| crystal | space group | experiment | theory | result |
|---|---|---|---|---|
| Na5Sn2 | R-3m | - | DFT-r2SCAN | mass per unit volume 3.11 g/cm³; energy relative to competing phases -1 meV/atom; energy of cohesion 1.94 eV atom⁻¹; N(EF) 0.25 per eV per atom |
| Li2Mg2W2O9 | P-3c1, trigonal | - | DD-r²SCANH with spin-orbit coupling | calculated VBM–CBM gap 5.74 eV |
| Gd3GaO6 | Cmc21, orthorhombic | - | DFT-PBE | mass per unit volume 7.48 g/cm³; energy relative to competing phases -4 meV/atom; energy of cohesion 6.32 eV atom⁻¹ |
| ruthenium tetraphosphide | P-1, triclinic | RuP4 (r (CdP4 type), P21/c): density 4.86 g/cm³ (298 K, X-ray density) | r²SCAN+rVV10 | mass per unit volume 4.79 g/cm³; energy relative to competing phases 7 meV/atom; energy of cohesion 4.71 eV atom⁻¹ |
| Chevrel-phase GdMo6Se8 | - | - | DFT-r2SCAN | modulus of rigidity 39 GPa; E 100 GPa |
| CrTiO3 | R3c, rhombohedral | - | DFT-PBE | atomic volume 10.1 A^3/atom |
| Mn3NbO8 | Cmmm, orthorhombic | - | DFT-r2SCAN | mass per unit volume 5.29 g/cm³; energy relative to competing phases 12 meV/atom; energy of cohesion 5.50 eV atom⁻¹; N(EF) 0.11 per eV per atom |
| BaCuHSe | P4/nmm | - | r²SCAN+rVV10 | atomic volume 19.9 A^3/atom |
| Gd2Cu9Al8 | R-3m, rhombohedral | - | DFT-r2SCAN | mass per unit volume 6.50 g/cm³; energy relative to competing phases 22 meV/atom; energy of cohesion 4.15 eV atom⁻¹; N(EF) 0.37 per eV per atom |
| L12 MnPd3 | Pm-3m, cubic | - | DFT-r2SCAN | mass per unit volume 10.46 g/cm³; energy relative to competing phases -1 meV/atom; energy of cohesion 4.24 eV atom⁻¹; N(EF) 0.79 per eV per atom |
| Be2(H2PO2)3(OH) | C2, monoclinic | - | DFT-PBE | net magnetization 0.00 Bohr magnetons per atom |
| tetragonal spinel CoV2O4 | - | - | r²SCAN+U+rVV10 | atomic volume 10.6 A^3/atom |